Simulation summary

K2YBiSe2S2 in #10 by PET-OMat-S (machine-learned potential) → energy of mixing from K2YBiS4 and K2YBiSe4 in the P2/m structure 4.928 meV/atom